With DFT (r2SCAN), we obtain for tetragonal Hf4PdCu (P4/mmm) a volume of 18.9 Å3/atom. With DFT (r2SCAN), we obtain for rhombohedral MgCN2 (R-3m) (+2% biaxial (0001) strain at constant perpendicular cell length) a static k value of 8.7. Calculations on orthorhombic YBiO2Se (Cmcm) with revTPSS (remark: doubtful: it includes the strain energy of another functional's geometry) yield a ΔE_mix vs. I4/mmm Bi2O2Se and I4/mmm Y2O2Se of 11.60 meV/atom. With DFT-PBEsol, we obtain for orthorhombic Sc2NiZnSi2 (Pmm2) (remark: doubtful: it relaxed to a cell whose proportions differ from the given one's by over 8%) a heat of formation of -0.74 eV/atom. With SCAN0, we obtain for ZnHgSe2 (P-4m2) (remark: doubtful: it includes the strain energy of another functional's geometry) a ΔE_mix vs. F-43m ZnSe and F-43m HgSe of 13.54 meV/atom. With DFT (r2SCAN), we obtain for InGaZnO4 (R3m) (at 2.5 GPa) a volume of 11.5 Å3/atom. With HSEsol, we obtain for tetragonal ordered Mg0.5Cd0.5Te (P4/mmm) a lowest zone-center optical phonon frequency (negative if imaginary) of 29.87 cm^-1. Calculations on tetragonal MoCu4 (I4/m) with PET-OMat-S (machine-learned potential) yield a volume of 12.8 Å3/atom. With rSCAN, we obtain for tetragonal NaRbK2OI2 (I4mm) (remark: doubtful) a reciprocal of the direction-averaged inverse hole effective mass of 1.750 mₑ. Calculations on tetragonal MgZnCuInS4 (I-4) with DFT-PBEsol (remark: without LO-TO splitting) yield a maximum zone-center phonon frequency (no LO-TO splitting) of 350 cm^-1. With DFT (LDA), we obtain for rhombohedral SrPdH6 (R-3m) (-1.5% uniaxial deformation along [0001]) a ⟨ε_∞⟩ of 5.675, a direction-averaged n(0) of 2.382 and a birefringence (n_e − n_o) of 0.097. Measurements on GaAs0.6Sb0.4 (alloy, F-43m) find a band gap of 0.95 eV (298 K, E0 transition; flash-evaporated films and bulk samples, optical measurement). Calculations on orthorhombic ordered GaAs0.6Sb0.4 (Imm2) with DFT (r2SCAN) yield a computed smallest direct gap of 0.285 eV. With B3PW91, we obtain for RbLiCl2 (Cmcm) a volume of 27.8 Å3/atom. With PBEsol+D3(BJ), we obtain for orthorhombic ordered Ga0.25Al0.75As0.25Sb0.75 (Amm2) (under 2 GPa) (remark: doubtful: the gap is so narrow that the bands may be crossed or inverted) a computed bandgap of 0.03 eV. With SevenNet-l3i5 (machine-learned potential), we obtain for rhombohedral Mg2InN (R-3m) an elastic stiffness constant C44 of 9.88 GPa and a polycrystalline Poisson's ratio ν (Hill average) of 0.313. Calculations on rhombohedral Cu3NbSeTe3 (R3m) with DFT (LDA) yield a computed bandgap of 0.88 eV.